LDA predicts that the (110) surface of FePt2Hg in P4/mmm (4.1 Å film) has a density of states within about 0.2 eV of the Fermi energy of 0.812 states/eV per atom, an electron spin polarization in an energy window around EF of -44.02 % and a max. atomic spin moment ms of 3.304 μ_B. PBEsol gives a film with its surfaces parallel to the (100) planes of Ni2LaSi2 (approximately 8 Å thick, indexed in the unit cell of the ordered structure) (remark: doubtful) a density of states within about 0.2 eV of the Fermi energy of 0.708 states/eV per atom. Experimentally, Mn3Si (Fm-3m) has an ordered moment of 2 μB (Heusler type, for Mn, Mn I site, approximate). PBEsol predicts that Mn3Si in No. 225 (remark: doubtful) has a density of states within about 0.2 eV of the Fermi energy of 0.927 states/eV per atom, an average Fermi velocity of 1.813 10⁵ m/s, an electron spin polarization in an energy window around EF of 77.22 % and a max. atomic spin moment ms of 2.197 μ_B. PBE+D3(BJ) predicts that the (010) surface of SnCu2Ag in No. 11 (9.0 Å thin film) has a density of states within about 0.2 eV of the Fermi energy of 0.282 states/eV per atom.